zero-bias MIM junction of FE Hf0.5Zr0.5O2(111) (Pca2_1) with Ru(0001) on both sides, 6 cation planes thick, ordered alloy, hcp Ru strained to fit the film, abrupt single-domain model, polarization counted from cubic fluorite, polarized from bottom to top, with one added O atom just under cation plane 6 from the bottom (by its place in the cubic fluorite), one per 45 Å², neutral cell, planes counted from the interface that the polarization points away from by r2SCAN+rVV10 (remark: not checked against measurements; the added atom left the layer that it was put in) => defect-induced Δ(E_band − E_F) in cation plane 1 0.04 eV, defect-induced Δ(E_band − E_F) in cation plane 2 0.10 eV, defect-induced Δ(E_band − E_F) in cation plane 3 0.16 eV, defect-induced Δ(E_band − E_F) in cation plane 4 0.20 eV, defect-induced Δ(E_band − E_F) in cation plane 5 0.19 eV, defect-induced Δ(E_band − E_F) in cation plane 6 0.07 eV
zero-bias MIM junction of FE HfO2(111) (Pca2_1) with Ru(0001) on both sides, 6 cation planes thick, hcp Ru strained to fit the film, abrupt single-domain model, polarization counted from cubic fluorite, polarized from bottom to top, with one O vacancy just under cation plane 2 from the bottom (by its place in the cubic fluorite), on a site that is fourfold in the bulk, one per 45 Å², neutral cell, planes counted from the interface that the polarization points away from by r2SCAN+rVV10 (remark: not checked against measurements) => defect-induced Δ(E_band − E_F) in cation plane 1 -0.32 eV, defect-induced Δ(E_band − E_F) in cation plane 2 -0.84 eV, defect-induced Δ(E_band − E_F) in cation plane 3 -0.74 eV, defect-induced Δ(E_band − E_F) in cation plane 4 -0.49 eV, defect-induced Δ(E_band − E_F) in cation plane 5 -0.25 eV, defect-induced Δ(E_band − E_F) in cation plane 6 -0.05 eV